First-principles data

compound  space group  functional  ΔE_f [eV atom⁻¹]
CuKrBr  P4/nmm  r2SCAN+D4  -0.2
KNaLu2O4  R-3m  DFT-r2SCAN  -3.0
Cs2ZnO2  Ibam  DFT-r2SCAN  -1.4
zinc blende BeSe  F-43m  DFT-HSE06  -0.9
Li5TeI3  P-3m1  r2SCAN+rVV10  -1.3
BaZnSi  P4/nmm  DFT-PBE  -0.4
ScHfCo2  Fm-3m  DFT-r2SCAN  -0.4
RhIr4CuIn2B2  P4/mbm  DFT-r2SCAN  -0.2
Ra3W2O9  P63/mmc  DFT-r2SCAN  -2.9
Sr3H4(BH4)2  Immm  DFT-r2SCAN  -0.5
CaYPd6  Pmma  DFT-r2SCAN  -0.7
NaLaSe2  R-3m  r2SCAN+rVV10  -2.0